With transition-state theory on optB88-vdW//r2SCAN+rVV10, we obtain for the reaction BuSH → SBu* + H* (by S-H scission, opening one of the surface's Si-N bonds; BuSH = butanethiol) on a-Si2N2O with NH2, OH and NH surface densities of 1.7, 3.4 and 3.4 nm⁻² (cell footprint 1.18 nm², gas pressure set to 10 Pa) (remark: r2SCAN+rVV10 missed its lab check on sticking probabilities; its edge-sharing tetrahedra may be unusually reactive; one patch of a glass that a learned potential made; the slab has a lower form; with estimated vibrations) a log10 of the rate constant from the adsorbed state in s⁻¹ at 250 °C of -3.1.